Task: estimate the DFT (r2SCAN) result for a (110) film of Ba2YNbO6 (about 9 Å thick).
Answer: IP 5.50 eV

Q: What does PBE+U give for O substituting for F (1-fold site) in a sheet of VF4 (12.5% O)?
A: The net μ_spin per cell is 0.999 Bohr magnetons and the maximum local spin moment is 0.981 Bohr magnetons.

Task: estimate the DFT (PBEsol) result for the (0001) dhcp Au surface (12.0 Å film).
Answer: work function 5.38 eV
In experiments on Au (phase not stated), the work function is 4.89 eV (average over surfaces).

Task: estimate the DFT (PBEsol) result for the Sn_Ti defect in Sr₂HfTiO₆ in #87 (1 in 4) (remark: doubtful).
Answer: substitution energy 4.56 eV

Q: What does DFT (PBE) give for TlBiTe₂ in #166 (remark: doubtful: it includes the strain energy of another functional's geometry)?
A: The E_form is -0.30 eV per atom.

Q: What does DFT (PBEsol) give for the (112̄0) TiNbC₂ surface in #166 (6.2 Å film)?
A: The average nearest-neighbor distance is 2.074 Å, the film thickness (nucleus to nucleus) is 4.593 Å and the shortest nearest-neighbor distance is 2.036 Å.

Q: What does DFT (PBE) give for Ga6P5As in Pm?
A: The a is 6.792 Å, the unit cell dimension b is 3.921 Å and the lattice parameter c is 9.595 Å.

Task: estimate the DFT (PBEsol) result for the (001) surface of CoNiGeSi in P21 (13.6 Å film).
Answer: average nearest-neighbor distance 2.295 Å, film thickness (nucleus to nucleus) 12.98 Å and shortest nearest-neighbor distance 2.185 Å

Q: What does r²SCAN+D3(BJ)-ATM+SOC give for the (001) Pt₂GeSi surface in #4 (5.4 Å film)?
A: The work function is 4.79 eV.

Q: What does HSE06@PBE give for the (11-20) surface of hexagonal La2O3 in P-3m1 (3.9 Å film)?
A: The IP is 5.12 eV.

Task: estimate the DFT (PBEsol) result for SrLi3 in Fm-3m.
Answer: B0 13 GPa

Q: What does DFT (PBE) give for the Fe_Zn defect (site 2 of 3) in CdZnO₂ in #156 (1 in 9)?
A: The a is 3.423 Å, the lattice parameter c is 17.24 Å, the average distance from the dopant site to its 4 nearest neighbors is 1.952 Å and the atomic volume change ΔΩ/Ω0 is 0.337 %.

Q: What does DFT (PBEsol) give for the (110) rock-salt MgO surface (13.4 Å film)?
A: The surface energy γ is 2.36 J m-2.
Experimentally, MgO (Fm-3m) has a mean surface energy of 1 J/m² (298 K).

Task: estimate the DFT (PBE) result for ScAl₂N₃ in #8 (remark: doubtful: it includes the strain energy of another functional's geometry).
Answer: E_form -1.46 eV per atom

Task: estimate the HSE06@PBE result for the (010) AgTlTe surface in #62 (7.3 Å film).
Answer: computed E_gap 1.26 eV

Q: What does DFT (r2SCAN) give for the (001) face-centered cubic Ru surface (3.7 Å film) (remark: doubtful)?
A: The density of electronic states g(E) within roughly 0.2 eV on either side of the Fermi level is 1.768 states/eV per atom.